## one adsorbed Mo atom on a (0001)-oriented Ru substrate compressed by 1.5% along both in-plane directions
r2SCAN+rVV10 results
nearest-neighbor Ru distance at the saddle point of the minimum-barrier hop: 2.26 Å
adatom height at the transition state of the easiest hop, relative to the clean surface's outermost atom: 1.80 Å
Bader charge at the transition state of the lowest-barrier hop: 0.51 e
absolute Hirshfeld spin moment of the adatom at the saddle point of the easiest hop: 0.00 μ_B

## individual Ru atom on an uncovered RuAl(110) substrate
rev-vdW-DF2 results
remark: functionals disagree on its spin
nearest-neighbor Ru distance at the saddle point of the minimum-barrier hop: 2.28 Å
adatom height at the transition state of the easiest hop, relative to the clean surface's outermost atom: 1.71 Å
Bader charge at the transition state of the lowest-barrier hop: -0.70 e
absolute Hirshfeld spin moment of the adatom at the saddle point of the easiest hop: 0.00 μ_B